DFT results

Task: estimate the vdW-DF-cx result for AlGa₃N₃P in P3m1 (remark: doubtful: it includes the strain energy of another functional's geometry).
Answer: ΔEf -0.55 eV/atom